Computed values

Calculations on a neutral Ti vacancy (VTi) in Ca-Ti-Ir compound Ca2TiIr3 (P63/mmc, no. 194) (36-atom supercell, elemental reference states) with PET-OMAD-S (machine-learned potential) yield an energy of formation of 3.4 eV.

With HISS, we obtain for the (100) surface of Y2Pd2In (P4/mbm) (3.8 Å film) a theoretical band gap E_g of 0.0 eV.